First-principles data

Calculations on the (100) surface of MgPbSe2 (C2/m) (4.0 Å film) with rVV10 yield a conduction band minimum below the vacuum level of 2.93 eV.